First-principles data

With HSE06, we obtain for PdSiBr₇ [#2] a calculated band gap of 1.42 eV. Calculations on Rb₂BiTaO₆ [#166] with r²SCAN yield a volume of 14.0 Å³/atom. Calculations on AuGa₂ [#225] with r²SCAN yield a shear modulus of 19 GPa and a Young's modulus of 53 GPa. Calculations on LiScRhBi [#216] with HSE06 yield a calculated least direct gap of 0.64 eV. With r²SCAN, we obtain for Ba₂LuPuO₆ [#12] a density of 8.25 g/cm³, an energy above competing phases of -75 meV/atom and a cohesive energy of 6.25 eV/atom. With r2SCAN+rVV10, we obtain for RbB₃O₅ [#19] a bulk modulus of 29 GPa. Calculations on NaAgAl₂S₄ [#7] with HSE06 yield a calculated least direct gap of 3.97 eV. With r2SCAN+rVV10, we obtain for BaSnF6 [R-3] a density of 5.41 g/cm³, an energy above competing phases of -121 meV/atom and a cohesive energy of 4.80 eV/atom. With r²SCAN, we obtain for Fe₅CoP₃ [#38] a density of 7.32 g/cm³, an energy above competing phases of 46 meV/atom, a cohesive energy of 4.56 eV/atom and a states at Fermi level of 0.26 per eV per atom. With GGA-PBE, we obtain for TaCo₃B₂ [#191] a formation energy of -0.43 eV/atom. Calculations on NiCO3 [R-3c] with B3LYP yield a calculated band gap of 5.14 eV. With r²SCAN, we obtain for Chevrel-phase BaMo₆S₈ a net magnetic moment of 0.13 μB/atom. Calculations on TaWB₂ [#62] with GGA-PBE yield a net magnetic moment of 0.00 μB/atom. With r²SCAN, we obtain for Rb2NaTlF6 [Fm-3m] a density of 5.00 g/cm³, an energy above competing phases of -26 meV/atom and a cohesive energy of 3.67 eV/atom. Calculations on Zn₃Fe₃O₈ [#166] with r2SCAN+U yield a formation energy of -1.57 eV/atom. With r2SCAN+rVV10, we obtain for Ba₂TeCl₃ [#139] a formation energy of -2.56 eV/atom. Calculations on Cs₂K₃AgAs₂ [#20] with r2SCAN+rVV10 yield a density of 3.55 g/cm³, an energy above competing phases of 14 meV/atom and a cohesive energy of 2.18 eV/atom. Calculations on BaBiSb [P21/m] with r²SCAN yield a formation energy of -0.84 eV/atom. With r2SCAN+rVV10, we obtain for HfSnCl₆ [#163] a volume of 27.1 Å³/atom. With r²SCAN, we obtain for SiB₄O₅N₂ [#44] a net magnetic moment of 0.00 μB/atom. Calculations on TiV₂C₃ [#164] with r²SCAN yield a net magnetic moment of 0.00 μB/atom. Calculations on CsBaBr3 [R3c] with r2SCAN+rVV10 yield a calculated least direct gap of 5.00 eV. With r2SCAN+rVV10, we obtain for Ba₄OI₆ [#186] a density of 5.10 g/cm³, an energy above competing phases of -26 meV/atom and a cohesive energy of 4.17 eV/atom. With r2SCAN+rVV10, we obtain for Ca₂SbSI₅ [#12] a density of 4.22 g/cm³ and a cohesive energy of 3.28 eV/atom.